Computed values

r²SCAN predicts that O₉Sc₂Sr₃Zr in P3̄m1 has a density of 4.627 g/cm³, a mean distance to the nearest neighbour of 2.225 Å, a lattice constant a of 5.832 Å, a lattice constant c of 7.163 Å and a mean distance from the Sr site to its 12 nearest neighbours of 2.919 Å.
r²SCAN gives AgCl₃Mg in P2₁/m a density of 3.436 g/cm³, a mean distance to the nearest neighbour of 2.489 Å, a lattice constant a of 7.029 Å, a lattice constant b of 3.718 Å, a lattice constant c of 8.899 Å and a β of the conventional cell of 97.57 °.
r²SCAN+D3(BJ) predicts that NbSe₆Te₂Zr₃ in P3m1 has a density of 5.851 g/cm³, a mean distance to the nearest neighbour of 2.712 Å, a lattice constant a of 3.688 Å, a lattice constant c of 26.40 Å and a mean distance from the Zr site to its 6 nearest neighbours of 2.758 Å.
GGA-PBEsol gives Hg₃S₂Se₂Zn in Fmm2 a density of 7.261 g/cm³, a mean distance to the nearest neighbour of 2.449 Å, a lattice constant a of 8.284 Å, a lattice constant b of 8.354 Å, a lattice constant c of 11.76 Å and a mean distance from the Zn site to its 4 nearest neighbours of 2.390 Å.
HSE06 predicts that Al₂Se₂Te in P1 has a density of 4.054 g/cm³, a mean distance to the nearest neighbour of 2.411 Å, a lattice constant a of 6.906 Å, a lattice constant b of 6.931 Å, a lattice constant c of 6.950 Å and a mean distance from the Al site to its 4 nearest neighbours of 2.492 Å.
r²SCAN predicts that Ag₂GaLa₄Pb in R3̄m has a density of 7.556 g/cm³, a mean distance to the nearest neighbour of 3.252 Å, a lattice constant a of 5.458 Å, a lattice constant c of 26.79 Å and a mean distance from the Pb site to its 14 nearest neighbours of 3.596 Å.
r²SCAN gives Cu₇Pd₂Sn₃ in Imm2 a density of 9.699 g/cm³, a mean distance to the nearest neighbour of 2.695 Å, a lattice constant a of 3.863 Å, a lattice constant c of 7.704 Å and a mean distance from the Pd site to its 12 nearest neighbours of 2.752 Å.
GGA-PBEsol gives Ni₃P in P6₃22 a density of 7.224 g/cm³, a mean distance to the nearest neighbour of 2.136 Å, a lattice constant a of 5.207 Å, a lattice constant c of 4.054 Å and a mean distance from the P site to its 6 nearest neighbours of 2.136 Å. When Ni3P (Fe3P type, I-4) is measured, the density is 7.7 g/cm³ (298 K).